Simulation summary

GGA-PBEsol gives Zn₂Ga₃AlO₈ (R3̄m) (+1.5% biaxial strain in the (0001) plane, other dimensions held) a mean distance to the nearest neighbour of 1.968 Å, a shortest distance from Zn to its first shell of neighbours of 1.975 Å and a longest distance from Zn to its first shell of neighbours of 2.001 Å. GGA-PBE predicts that ZrTaC₂ (R3̄m) (+2.4% shear strain between [0001] and [1-100]) has a mean distance to the nearest neighbour of 2.247 Å, a shortest distance from Zr to its first shell of neighbours of 2.302 Å and a longest distance from Zr to its first shell of neighbours of 2.345 Å. GGA-PBEsol predicts that V6GaSi (Pm-3) (-4.5% biaxial strain in the (001) plane, other dimensions held) has a mean distance to the nearest neighbour of 2.283 Å, a shortest distance from Si to its first shell of neighbours of 2.508 Å and a longest distance from Si to its first shell of neighbours of 2.570 Å. GGA-PBE gives Si3Ge5 (P-43m) (+1% biaxial strain in the (001) plane, other dimensions held) a mean distance to the nearest neighbour of 2.458 Å, a shortest distance from Si to its first shell of neighbours of 2.453 Å and a longest distance from Si to its first shell of neighbours of 2.453 Å. GGA-PBE predicts that InAlNSb (R3m) (on the lattice of InGaNSb) has a mean distance to the nearest neighbour of 2.180 Å and a mean distance from the Al site to its first shell of neighbours of 1.870 Å. GGA-PBEsol gives dicalcium stannide (P6₃/mmc) (on the lattice of Ca2Ge) a mean distance to the nearest neighbour of 3.082 Å and a mean distance from the Sn site to its 3 nearest neighbours of 2.925 Å. GGA-PBE gives Cd₂GaNbO₆ (P4/mmm) (on the lattice of Pb2GaNbO6) a mean distance to the nearest neighbour of 2.117 Å and a mean distance from the Cd site to its 12 nearest neighbours of 2.864 Å. GGA-PBEsol predicts that a free-standing 2D crystal of arsenic selenide (+0.8% biaxial strain in its plane) has a mean distance to the nearest neighbour of 2.402 Å, a height between the outermost atoms of 2.929 Å, a shortest distance from Se to its first shell of neighbours of 2.386 Å and a longest distance from Se to its first shell of neighbours of 2.468 Å. GGA-PBEsol gives Sr2Mn2ZnSn3 (I4mm) (on the lattice of Sr2Mn2ZnBi3) a mean distance to the nearest neighbour of 2.916 Å and a mean distance from the Sn site to its first shell of neighbours of 3.238 Å. LDA gives Pt₂GeSi (Pmc2₁) (+1.5% uniaxial strain along [010], other dimensions held) a mean distance to the nearest neighbour of 2.435 Å, a shortest distance from Si to its first shell of neighbours of 2.400 Å and a longest distance from Si to its first shell of neighbours of 2.950 Å. GGA-PBEsol gives sellaite (magnesium fluoride) (on the lattice of CoF2) a mean distance to the nearest neighbour of 1.999 Å and a mean distance from the Mg site to its 6 nearest neighbours of 2.022 Å. GGA-PBEsol predicts that 21R-silicon carbide (R3m) (+4.5% shear strain between [11-20] and [1-100]) has a mean distance to the nearest neighbour of 1.873 Å, a shortest distance from Si to its first shell of neighbours of 1.872 Å and a longest distance from Si to its first shell of neighbours of 1.904 Å. GGA-PBEsol gives a free-standing 2D crystal of ZrSnSe₄ a mean distance to the nearest neighbour of 2.685 Å, a height between the outermost atoms of 3.198 Å, a lattice constant a of 3.716 Å, a lattice constant b of 6.686 Å and a mean distance from the Sn site to its 6 nearest neighbours of 2.723 Å. GGA-PBEsol predicts that PbSi2C3 (P63mc) (+3% biaxial strain in the (11-20) plane, other dimensions held) has a mean distance to the nearest neighbour of 1.963 Å, a shortest distance from Si to its first shell of neighbours of 1.875 Å and a longest distance from Si to its first shell of neighbours of 2.048 Å. GGA-PBEsol predicts that Sc3CoC4 (Immm) (+4.5% biaxial strain in the (001) plane, other dimensions held) has a mean distance to the nearest neighbour of 1.890 Å, a shortest distance from Co to its first shell of neighbours of 2.092 Å and a longest distance from Co to its first shell of neighbours of 2.092 Å. GGA-PBE gives Al₄PAs₃ (I4̄2m) (on the lattice of Ga4PAs3) a mean distance to the nearest neighbour of 2.434 Å and a mean distance from the Al site to its 4 nearest neighbours of 2.462 Å. GGA-PBE gives CoNi₂Si₆ (P3̄m1) (+4.5% shear strain between [1-100] and [0001]) a mean distance to the nearest neighbour of 2.314 Å, a shortest distance from Co to its first shell of neighbours of 2.299 Å and a longest distance from Co to its first shell of neighbours of 2.341 Å. GGA-PBE gives MnCuTe₂ (P3̄m1) (+3% shear strain between [11-20] and [0001]) a mean distance to the nearest neighbour of 2.775 Å, a shortest distance from Cu to its first shell of neighbours of 2.765 Å and a longest distance from Cu to its first shell of neighbours of 2.964 Å. GGA-PBE gives PZO (Amm2) (+2% biaxial strain in the (001) plane, other dimensions held) a mean distance to the nearest neighbour of 2.124 Å, a shortest distance from Pb to its first shell of neighbours of 2.364 Å and a longest distance from Pb to its first shell of neighbours of 2.706 Å. r²SCAN gives WMoGeSi3 (P4mm) (+2% biaxial strain in the (001) plane, other dimensions held) a mean distance to the nearest neighbour of 2.589 Å, a shortest distance from Si to its first shell of neighbours of 2.552 Å and a longest distance from Si to its first shell of neighbours of 2.763 Å. LDA predicts that rubidium graphite (P6/mmm) (+2% uniaxial strain along [0001], other dimensions held) has a mean distance to the nearest neighbour of 1.616 Å, a shortest distance from C to its first shell of neighbours of 1.424 Å and a longest distance from C to its first shell of neighbours of 1.425 Å. GGA-PBEsol gives MnFePd₆ (P4/mmm) (+1.5% biaxial strain in the (001) plane, other dimensions held) a mean distance to the nearest neighbour of 2.726 Å, a shortest distance from Mn to its first shell of neighbours of 2.748 Å and a longest distance from Mn to its first shell of neighbours of 2.754 Å. GGA-PBE gives CdZnSe₂ (P6₃mc) (on the lattice of CdZnS2) a mean distance to the nearest neighbour of 2.423 Å and a mean distance from the Se site to its 4 nearest neighbours of 2.471 Å. GGA-PBEsol gives yttrium dodecaboride (Fm3̄m) (on the lattice of ZrB12) a mean distance to the nearest neighbour of 1.770 Å and a mean distance from the Y site to its 24 nearest neighbours of 2.737 Å.